Simulation summary

SrMg6Ag6 in Immm was studied in r2SCAN, where its average Bader volume per Sr atom equals 20.5 Å3, its average Bader volume per Mg atom equals 10.1 Å3 and its average Bader volume per Ag atom equals 31.1 Å3.

Within r2SCAN, HfVGaN in P3̄m1 is found to have a D(EF) of 0.33 per eV per atom.

K₃LaEr₂Se₆ in C2/m was studied in r2SCAN+rVV10, where its electron band mass equals 0.58 m_0.

Ni₉Al₂Sb in P4/mmm was studied in r2SCAN, where its Bader partial charge averaged over Ni sites equals -0.49 e, its Bader partial charge averaged over Al sites equals 2.02 e and its Bader partial charge averaged over Sb sites equals 0.37 e.

NaLi2CrCl6 in C2/c was studied in r2SCAN+U, where its formation energy from the elements equals -1.78 eV per atom.

CrF₃·9H₂O in R3 was studied in r2SCAN+U+rVV10, where its formation energy from the elements equals -1.34 eV per atom.

Within r2SCAN, Tl₂AlF₅ in Cmcm is found to have a me* along b of 0.65 m_0, an a-axis electron effective mass of 0.65 m_0 and an electron effective mass along [001] of 1.1 m_0.

RhSe₄ in P2₁/c was studied in r2SCAN+rVV10, where its modulus of rigidity equals 17.3 GPa, its elastic modulus (E) equals 45.2 GPa, its lateral contraction ratio ν equals 0.31, its crystal density equals 6.27 g/cm³, its bulk modulus B equals 33.8 GPa and its universal anisotropy equals 3.9.

Ta₃Nb₂Fe₂ in I4/mmm was studied in r2SCAN, where its magnetic moment per atom equals 0.00 Bohr magnetons per atom.

TiTa₄W₅ in P4/mmm was studied in r2SCAN, where its NN Ti–W separation equals 2.77 Å and its NN Ta–W separation equals 2.78 Å.

Within r2SCAN, CaCuSn₂ in P2₁/m is found to have an unscreened intraband plasma energy of 4.91 eV, a minimum unscreened plasma energy over polarizations of 2.46 eV, an energy of the lowest-lying plasmon of 12.58 eV, an αs (opaque sample) of 44 %, a light transmittance τv of a 10 nm layer of 25 % and a spectral width of the indefinite-permittivity range of 0.00 eV.

Within HSE06, Ra₂MnCmO₆ in Fm3̄m is found to have a calculated bandgap Eg for a single spin orientation of 4.76 eV.

Within r2SCAN, EuZrAs₂ in R3̄m is found to have a zz component of the Eu electric-field-gradient tensor in its principal axis system of 0.52 ×10²¹ V/m², an asymmetry parameter η of the Eu EFG tensor of 0.00, a Eu quadrupolar coupling magnitude of 11.4 MHz, a maximum europium nuclear quadrupole resonance (NQR) frequency of 3.41 MHz, a zz component of the Zr electric-field-gradient tensor in its principal axis system of -1.99 ×10²¹ V/m² and an asymmetry parameter η of the Zr EFG tensor of 0.00.

Within r2SCAN+rVV10 shifted to the HSE06 gap, Ba5Bi2O2 in P4/mmm is found to have an index of refraction at 589 nm for light polarized perpendicular to the c-axis of 3.11 and a RI at 589 nm (along c) of 3.16.

HfZrSbAs in P6₃mc was studied in r2SCAN, where its Hf 5d electron count per atom (filled states) equals 3.1, its normalized first moment of the occupied Hf 5d projected density of states about EF equals -3.05 eV, its Zr 4d electron count per atom (filled states) equals 3.2, its normalized first moment of the occupied Zr 4d projected density of states about EF equals -2.75 eV, its Sb 5s electron count per atom (filled states) equals 1.5 and its normalized first moment of the occupied Sb 5s projected density of states about EF equals -9.97 eV.

Within r2SCAN+U, BaNi₂F₆ in P3̄1m is found to have a zz component of the Ba electric-field-gradient tensor in its principal axis system of -9.69 ×10²¹ V/m², an asymmetry parameter η of the Ba EFG tensor of 0.00, a Ba quadrupolar coupling magnitude of 55.3 MHz, a maximum barium nuclear quadrupole resonance (NQR) frequency of 27.7 MHz, a zz component of the Ni electric-field-gradient tensor in its principal axis system of 0.46 ×10²¹ V/m² and an asymmetry parameter η of the Ni EFG tensor of 0.00.

Within r2SCAN, Sc₃FeGa₃Sn₂ in P6̄2m (remark: With all its spins parallel, the crystal lies 38 meV per spin above this order in r2SCAN, which is far less than in the model. So its spins don't follow the model, and none of these values can be relied on) is found to have a paramagnetic Curie–Weiss temperature of -627 K.

CuPdSe2 in Pmna was studied in r2SCAN, where its R(450 nm) equals 34 %, its R(550 nm) equals 39 %, its R(633 nm) equals 44 % and its R(650 nm) equals 44 %.

Within r2SCAN+rVV10, EuZn₂Sb₂ in P3̄m1 is found to have a mean imaginary dielectric constant ε₂ due to interband transitions at wavelengths of 800 to 2500 nm of 6.0.

Within r2SCAN, Mn2Co2NiIrAl2 in P-4m2 is found to have a Mn 3d electron count per atom (filled states) of 5.7, a normalized first moment of the occupied Mn 3d projected density of states about EF of -2.37 eV, a Co 3d electron count per atom (filled states) of 7.9, a normalized first moment of the occupied Co 3d projected density of states about EF of -1.77 eV, a Ni 3d electron count per atom (filled states) of 8.8 and a normalized first moment of the occupied Ni 3d projected density of states about EF of -2.35 eV.

HfCo8Zn3 in P3m1 was studied in r2SCAN, where its Hf 5d electron count per atom (filled states) equals 3.5, its normalized first moment of the occupied Hf 5d projected density of states about EF equals -2.88 eV, its Co 3d electron count per atom (filled states) equals 7.8, its normalized first moment of the occupied Co 3d projected density of states about EF equals -2.80 eV, its Zn 3d electron count per atom (filled states) equals 10 and its normalized first moment of the occupied Zn 3d projected density of states about EF equals -7.43 eV.

Within r2SCAN+rVV10, Ba4SbAsO in Cmcm is found to have an energy above the hull (EAH) of 14 meV per atom, a cohesive energy (E_coh) of 4.32 eV per atom, a crystal density of 5.27 g/cm³ and a spin-orbit-corrected formation energy per atom of -1.802 eV per atom.

Within r2SCAN, FrTcO₄ in I4₁/amd is found to have a zz component of the O electric-field-gradient tensor in its principal axis system of 3.12 ×10²¹ V/m², an asymmetry parameter η of the O EFG tensor of 0.01, an O quadrupolar coupling magnitude of 1.93 MHz and a maximum oxygen nuclear quadrupole resonance (NQR) frequency of 0.579 MHz.

Within r2SCAN+U, IrV3O9 in C2/c is found to have a Pugh's ratio B/G of 1.71, a longitudinal wave speed cL of 4.54 km s⁻¹, a transverse sound velocity of 2.60 km s⁻¹, a Debye velocity of 2.89 km s⁻¹, a Debye temperature of 346 K and an amorphous limit of the lattice thermal conductivity of 0.88 W/(m K).